Simulation summary

- amorphous P15Ge10Te40Se35: r2SCAN+rVV10 (remark: a learned potential made the glass) ρ 4.740 g/cc, Young's modulus of elasticity 17.3 GPa, average CN 2.43, average bond distance 2.509 Å, energy of formation from the elements 0.0209 eV atom⁻¹
- amorphous Hf–Sc–Al–O (23.9 at.% Hf, 7.7 at.% Sc, 3.5 at.% Al and 64.8 at.% O): r2SCAN+rVV10 (remark: a learned potential made the glass) ρ 7.883 g/cc, Young's modulus of elasticity 154 GPa, average cation coordination number 6.17, average bond distance 2.086 Å, energy of formation from the elements -3.70 eV atom⁻¹
- amorphous GeSiAsSe (atomic ratio Ge:Si:As:Se = 11.5:20:24:44.5): a learned potential ρ 3.777 g/cc, number density 33.90 atoms/nm³, mean coordination number (MCN) 2.862
- amorphous Ta50Bi28La11Ti11 oxide: r2SCAN+rVV10 (remark: a learned potential made the glass) ρ 7.551 g/cc, Young's modulus of elasticity 76.2 GPa, average cation coordination number 5.81, average bond distance 2.132 Å, energy of formation from the elements -2.78 eV atom⁻¹
- amorphous GeTeSe (atomic ratio Ge:Te:Se = 26:50:24): r2SCAN+rVV10 (remark: a learned potential made the glass) ρ 4.997 g/cc, Young's modulus of elasticity 17.8 GPa, average CN 2.57, average bond distance 2.578 Å, energy of formation from the elements -0.0200 eV atom⁻¹
- amorphous Ge₃Sb₄S₃: r2SCAN+rVV10 (remark: a learned potential made the glass) ρ 4.861 g/cc, Young's modulus of elasticity 35.1 GPa, average CN 3.05, average bond distance 2.581 Å, energy of formation from the elements -0.0306 eV atom⁻¹
- amorphous WSiB (atomic ratio W:Si:B = 69:9:22): r²SCAN (remark: a learned potential made the glass) ρ 15.99 g/cc, average CN 11.9, average bond distance 2.697 Å, energy of formation from the elements 0.108 eV atom⁻¹
- amorphous Al–Zn–O (29.4 at.% Al, 13.2 at.% Zn and 57.4 at.% O): r2SCAN+rVV10 (remark: a learned potential made the glass) ρ 3.793 g/cc, Young's modulus of elasticity 127 GPa, average cation coordination number 4.39, average bond distance 1.856 Å, energy of formation from the elements -2.78 eV atom⁻¹
- amorphous SiSbTeSe (atomic ratio Si:Sb:Te:Se = 19:8:8.8:64.2): a learned potential ρ 3.928 g/cc, number density 30.73 atoms/nm³
- amorphous Si–Al–O–N (32.5 at.% Si, 3.6 at.% Al, 51.1 at.% O and 12.8 at.% N): r2SCAN+rVV10 (remark: a learned potential made the glass) ρ 2.545 g/cc, Young's modulus of elasticity 112 GPa, average cation coordination number 4.03, average bond distance 1.668 Å, energy of formation from the elements -2.52 eV atom⁻¹
- amorphous La42Nb32Zr26 oxide: r2SCAN+rVV10 (remark: a learned potential made the glass) ρ 5.518 g/cc, Young's modulus of elasticity 86.4 GPa, average cation coordination number 6.47, average bond distance 2.262 Å, energy of formation from the elements -3.47 eV atom⁻¹
- amorphous FeCoB (atomic ratio Fe:Co:B = 42:29:29): r²SCAN (remark: a learned potential made the glass) ρ 7.542 g/cc, average CN 12.0, average bond distance 2.393 Å, energy of formation from the elements -0.0285 eV atom⁻¹
- amorphous GaGeS (atomic ratio Ga:Ge:S = 15:25:60): a learned potential ρ 3.194 g/cc, number density 40.19 atoms/nm³, mean coordination number (MCN) 2.875
- amorphous Ta–Bi–O (23.3 at.% Ta, 7.4 at.% Bi and 69.3 at.% O): r2SCAN+rVV10 (remark: a learned potential made the glass) ρ 7.770 g/cc, Young's modulus of elasticity 76.0 GPa, average cation coordination number 5.62, average bond distance 2.041 Å, energy of formation from the elements -2.73 eV atom⁻¹
- amorphous Ta–Bi–Ba–O (17.2 at.% Ta, 10.3 at.% Bi, 6.9 at.% Ba and 65.5 at.% O): r2SCAN+rVV10 (remark: a learned potential made the glass) ρ 7.572 g/cc, Young's modulus of elasticity 56.9 GPa, average cation coordination number 6.04, average bond distance 2.280 Å, energy of formation from the elements -2.70 eV atom⁻¹
- amorphous Ge50Pb37Hf13 oxide: r2SCAN+rVV10 (remark: a learned potential made the glass) ρ 6.412 g/cc, Young's modulus of elasticity 44.7 GPa, average cation coordination number 4.82, average bond distance 2.119 Å, energy of formation from the elements -1.93 eV atom⁻¹
- amorphous Si–Li–O (27.5 at.% Si, 11.8 at.% Li and 60.8 at.% O): r2SCAN+rVV10 (remark: a learned potential made the glass) ρ 2.326 g/cc, Young's modulus of elasticity 64.4 GPa, average cation coordination number 3.90, average bond distance 1.730 Å, energy of formation from the elements -2.87 eV atom⁻¹
- amorphous Si oxynitride with 78% N: r2SCAN+rVV10 (remark: a learned potential made the glass) ρ 2.905 g/cc, Young's modulus of elasticity 210 GPa, average cation coordination number 4.01, average bond distance 1.724 Å, energy of formation from the elements -1.40 eV atom⁻¹
- amorphous AsTeSe (atomic ratio As:Te:Se = 38:33:29): r2SCAN+rVV10 (remark: a learned potential made the glass) ρ 4.961 g/cc, Young's modulus of elasticity 16.3 GPa, average CN 2.42, average bond distance 2.555 Å, energy of formation from the elements 0.0494 eV atom⁻¹
- amorphous Ta–Ti–O (18.2 at.% Ta, 12.1 at.% Ti and 69.7 at.% O): r2SCAN+rVV10 (remark: a learned potential made the glass) ρ 6.531 g/cc, Young's modulus of elasticity 110 GPa, average cation coordination number 5.76, average bond distance 1.963 Å, energy of formation from the elements -3.13 eV atom⁻¹
- amorphous GeSiTeS (atomic ratio Ge:Si:Te:S = 31:19:19:31): r2SCAN+rVV10 (remark: a learned potential made the glass) ρ 3.688 g/cc, Young's modulus of elasticity 26.9 GPa, average CN 2.98, average bond distance 2.399 Å, energy of formation from the elements -0.195 eV atom⁻¹
- amorphous As50Ga17Se33: r2SCAN+rVV10 (remark: a learned potential made the glass) ρ 4.765 g/cc, Young's modulus of elasticity 31.3 GPa, average CN 3.02, average bond distance 2.462 Å, energy of formation from the elements -0.177 eV atom⁻¹
- amorphous B43Al33Si24 oxynitride with 50% N: r2SCAN+rVV10 (remark: a learned potential made the glass) ρ 2.592 g/cc, Young's modulus of elasticity 138 GPa, average cation coordination number 3.64, average bond distance 1.661 Å, energy of formation from the elements -1.90 eV atom⁻¹
- amorphous Si–K–P–Na–O (20.1 at.% Si, 12 at.% K, 4.8 at.% P, 3.2 at.% Na and 59.8 at.% O): r2SCAN+rVV10 (remark: a learned potential made the glass) ρ 2.340 g/cc, Young's modulus of elasticity 36.5 GPa, average cation coordination number 4.91, average bond distance 2.181 Å, energy of formation from the elements -2.73 eV atom⁻¹